Computed values

tetragonal Ni6IrPt [P4/mmm] | DFT-r2SCAN | theoretical density 13.04 g/cm3 | ⟨dNN⟩ 2.542 Å | a 3.615 Å | c-axis lattice parameter 7.207 Å | average distance from the Ni site to its 12 nearest neighbors 2.554 Å
orthorhombic CaMgZr2O6 [Pmn2_1] | DFT-r2SCAN | theoretical density 4.667 g/cm3 | ⟨dNN⟩ 2.094 Å | a 7.916 Å | b 5.657 Å | c-axis lattice parameter 5.448 Å | average distance from the Zr site to its 6 nearest neighbors 2.103 Å
trigonal YbCl2 [P-3m1] | HSE06+D3 | theoretical density 4.924 g/cm3 | a 4.037 Å; vs observed: YbCl2 (Pbca): density 5.27 g/cm³
monoclinic BaAs3 [P2_1/c] | DFT-r2SCAN | theoretical density 5.146 g/cm3 | ⟨dNN⟩ 2.679 Å | a 6.755 Å | b 8.074 Å | c-axis lattice parameter 8.858 Å | interaxial angle β in the conventional cell 104.6 deg
trigonal MgCd2Se3 [P3m1] | DFT-PBEsol | theoretical density 4.886 g/cm3 | ⟨dNN⟩ 2.603 Å | a 4.276 Å | c-axis lattice parameter 10.44 Å | average distance from the Se site to its 4 nearest neighbors 2.616 Å
hexagonal BaPt2Si [P6_3/mmc] | DFT-PBEsol | theoretical density 10.41 g/cm3 | ⟨dNN⟩ 2.720 Å | a 4.238 Å | c-axis lattice parameter 11.39 Å | average distance from the Pt site to its 6 nearest neighbors 2.599 Å
monoclinic RuGe [C2/m] | DFT-PBEsol | theoretical density 9.587 g/cm3 | ⟨dNN⟩ 2.502 Å | a 11.64 Å | b 3.843 Å | c-axis lattice parameter 5.541 Å | interaxial angle β in the conventional cell 103.9 deg
rhombohedral RbYBiH [R3m] | DFT-r2SCAN | theoretical density 4.243 g/cm3 | ⟨dNN⟩ 2.581 Å | a 4.967 Å | c-axis lattice parameter 21.12 Å | mean first-shell distance ⟨R⟩ for the Y site 2.081 Å
Hf3Pb [Cmcm] | DFT-r2SCAN | theoretical density 14.04 g/cm3 | ⟨dNN⟩ 3.044 Å | a 6.170 Å | b 11.11 Å | c-axis lattice parameter 5.127 Å | average distance from the Pb site to its 12 nearest neighbors 3.152 Å
monoclinic Cd4S2SeTe [C2] | DFT-HSE06 | theoretical density 5.229 g/cm3 | ⟨dNN⟩ 2.605 Å | a 8.655 Å | b 24.42 Å | c-axis lattice parameter 6.119 Å | interaxial angle β in the conventional cell 135.0 deg
orthorhombic Fr3RbBrCl3 [Amm2] | DFT-HSE06 | theoretical density 4.301 g/cm3 | ⟨dNN⟩ 3.500 Å | a 5.028 Å | b 14.32 Å | c-axis lattice parameter 10.09 Å | average distance from the Rb site to its 6 nearest neighbors 3.478 Å
trigonal ordered MgS0.5Se0.5 [P3m1] | DFT-r2SCAN | theoretical density 2.724 g/cm3 | ⟨dNN⟩ 2.480 Å | a 4.117 Å | c-axis lattice parameter 6.631 Å | average distance from the Mg site to its 4 nearest neighbors 2.511 Å
monoclinic ordered GaSb0.5As0.5 [Cm], Cm-ordered, unlike-pair fraction 54% | DFT-r2SCAN | theoretical density 5.420 g/cm3 | ⟨dNN⟩ 2.514 Å | a 13.73 Å | b 8.321 Å | c-axis lattice parameter 9.953 Å | interaxial angle β in the conventional cell 133.6 deg
triclinic ZnHg4S4Se [P1] | DFT-HSE06 | theoretical density 7.041 g/cm3 | ⟨dNN⟩ 2.472 Å | a 5.883 Å | b 7.178 Å | c-axis lattice parameter 7.194 Å | average distance from the Hg site to its 4 nearest neighbors 2.586 Å
tetragonal Sr2HgGe [P4/mmm], P4/mmm-ordered, unlike-pair fraction 33% | DFT-r2SCAN | theoretical density 6.253 g/cm3 | ⟨dNN⟩ 3.345 Å
rhombohedral SrAu3 [R-3m] | DFT-r2SCAN | theoretical density 11.67 g/cm3 | ⟨dNN⟩ 2.887 Å | a 4.693 Å | c-axis lattice parameter 15.19 Å | average distance from the Au site to its 6 nearest neighbors 2.861 Å